Calculated properties

Within MS-B86bl, MgNi$_{3}$ [P-4m2] is found to have a density of states within about 0.4 eV of the Fermi level of 1.086 states/eV per atom. Within r²SCAN, Y$_{5}$Bi$_{4}$Te [I4/m] (remark: doubtful) is found to have a density of states within about 0.4 eV of the Fermi level of 0.286 states/eV per atom. A hafnium-for-iridium substitution (Hf$_\text{Ir}$) in Cu3Au-type NbIr$_{3}$ (on 1 of 24 sublattice sites) was studied in HSE, where its density of states within about 0.4 eV of the Fermi level equals 0.286 states/eV per atom. Within HSE, Hf substituting for Ta (12-fold site) in Ta7Cu6 [R-3m] (1 in 28) is found to have a density of states within about 0.4 eV of the Fermi level of 0.551 states/eV per atom. Within r²SCAN, a tin-for-palladium substitution (Sn$_\text{Pd}$) in Pd$_{6}$S [P-31c] (on 1 of 36 sublattice sites) is found to have a density of states within about 0.4 eV of the Fermi level of 0.552 states/eV per atom. Within BEEF-vdW, a neutral In vacancy (site 3 of 6) in In6Ga2N5As3 [P3m1] (48-atom cell) is found to have a density of states within about 0.4 eV of the Fermi level of 0.242 states/eV per atom. A neutral boron antisite on the platinum site (B$_\text{Pt}$) (6-fold site) in BaLaPt$_{8}$B$_{2}$ [P6/mmm] (periodic cell with 36 atoms) was studied in GGA-PBEsol, where its density of states within about 0.4 eV of the Fermi level equals 0.382 states/eV per atom. Mg4AuCu [I422] was studied in SOGGA, where its density of states within about 0.4 eV of the Fermi level equals 0.356 states/eV per atom.